Na2SrMg(PO4)2 [P21/c] by r2SCAN shifted to the HSE06 gap -> threshold energy for direct absorption of 1 per micrometer 7.79 eV, computed optical absorption onset relative to Eg 0.68 eV, threshold energy for direct absorption of 10 per micrometer 8.85 eV, direct absorption coefficient at 589 nm 0.00 per μm, theoretical maximum power conversion efficiency of a 0.5 μm thick solar cell from direct absorption 0.0 %
C2H8Li2N8O8 [C2/c] by r2SCAN+rVV10 -> formation energy -0.58 eV/atom
In5BrCl4 [I4/m] by r2SCAN+rVV10 -> me* (DOS) 1.4 m₀, electron effective density of states (Nc) at room temperature 4.1e+19 cm^-3, energy distance from the lowest conduction band to the next 0.66 eV, hole effective mass mh* 0.53 m₀, density-of-states mass md* for holes 2.1 m₀, effective density of states in the valence band at room temperature 7.5e+19 cm^-3
CrAsS3 [Pnma] by r2SCAN+rVV10 -> spacing between the uppermost valence band and the next one of like spin 0.12 eV